Computed values

We ran PBEsol on AlCu2BS4 in C2 and found that its threshold energy for strong absorption (10 per micrometer) is 2.842 eV, its reflectance at 589 nm is 27.23 %, its refractive index at 589 nm is 3.183, its imaginary part of the refractive index at 589 nm is 0.018, its refractive index at 193 nm is 2.946 and its imaginary part of the refractive index at 193 nm is 1.625. When ZrAl2BaO6 in P21/c (-2.4% biaxial strain in the (001) plane) is calculated with rigid-ion Morse (force field), the E_strained − E_unstrained is 8.120 meV/atom and the average in-plane stress (tensile positive) is -4.113 GPa. We ran HSE12 on Ga3Al3Rh4Ir2 in Pmmm (+2.4% uniaxial strain along [100]) and found that its mean atomic volume is 13 Å³ per atom. We ran PBEsol on LiIn5S4Se4 in P-42m (remark: without LO-TO splitting) and found that its maximum zone-center phonon frequency (no LO-TO splitting) is 382 cm⁻¹. We ran GW (G0W0@r²SCAN) on TaLiS3 in Pnma (+3% biaxial strain in the (010) plane) and found that its theoretical lowest direct band-gap energy E_dir is 2.026 eV. We ran PBEsol+DMFT on Ni2TaB4 in Immm (at 3 GPa) and found that its largest paramagnetic-state d-shell local moment at long times is 0.067 μB, its largest unscreened (instantaneous) d-shell local moment is 1.057 μB and its QP mass enhancement is 1.175. When FeMnGe in Pmmn (+1.6% biaxial strain in the (001) plane) is calculated with LDA, the mean atomic volume is 12 Å³ per atom. We ran PET-MAD-S 1.6 (machine-learned potential) on B5N4P in Imm2 and found that its mean atomic volume is 7 Å³ per atom. We ran SOGGA on InAg6Ni3Sb in Cm (+0.5% uniaxial strain along [010]) and found that its density of electronic states g(E) within roughly 0.4 eV on either side of the Fermi level is 0.542 states/eV per atom. We ran SCAN on Zr3Se5Te in R3 (-4.5% biaxial strain in the (0001) plane, other dimensions held) and found that its density of electronic states g(E) within roughly 0.2 eV on either side of the Fermi level is 0.117 states/eV per atom. We ran HSE06 on NbCo2 in P63/mmc (-1% uniaxial strain along [0001]) and found that its density of electronic states g(E) within roughly 0.4 eV on either side of the Fermi level is 0.451 states/eV per atom, its near-E_F spin polarization is 6.67 % and its largest single-site spin moment (m_max) is 2.196 μB. We ran PBEsol on rock-salt CdO (+0.8% biaxial strain in the (001) plane) and found that its theoretical E_gap is 0.0 eV. Experimentally, unstrained CdO (Fm-3m) has an optical gap of 2.2 eV.